DFT results

Within PET-OMat-S (machine-learned potential), Ca₃CuIn₃Si₂ (space group P-62m) is found to have a volume of 22.8 Å³/atom.